Computed values

* HfZr3O8 (P-4m2, No. 115): r2SCAN meta-GGA theoretical band gap 4.68 eV